Calculations on the reaction O-H* + SiH3(NiPr2) → O-SiH3* + HNiPr2 (first ligand exchange) on α-quartz SiO2(0001) with 9.7 geminal silanols per nm² (1.44 nm² cell) with ωB97M-V//r²SCAN+rVV10 with a CCSD(T) cluster correction (remark: r2SCAN+rVV10 missed its lab check on barriers; the saddle covers only part of the step) yield an energy barrier measured from the adsorbed state of 0.23 eV, a saddle-point energy relative to the separated reactants of -0.44 eV, a reverse activation barrier measured from the adsorbed final state of 0.58 eV and an energetic span of the reaction path, desorption included (largest rise from any state to a later one) of 0.38 eV.